Computed values

The (P_N + Mn_Ga) complex in wurtzite GaN (charge +1, spin 3/2, about Cs symmetry, nucleus: Mn with 3 N at 1.88 to 1.89 Å and 1 P at 2.21 Å, part of the defect and with the most spin) was studied in DD-PBE0 on HSE06 geometries (remark: not checked against measurements), where its ⁵⁵Mn quadrupole coupling constant CQ equals -76.4 MHz.